Calculated properties

crystal; space group; case; functional; atomic volume [Å³/atom]
TiGeO₄; #119; ε_biax = -1.2% in the (110) plane; SevenNet-l3i5 (machine-learned potential); 11.3